| formula | symmetry | functional | result |
|---|---|---|---|
| Sr4CaO5 | I4/m | r2SCAN | lattice thermal conductivity along the most conductive direction at 300 K (BTE, r2SCAN) 6.69 W/(m·K) |
| LuAgTe2 | P3m1 | r2SCAN | bulk modulus B0 48 GPa |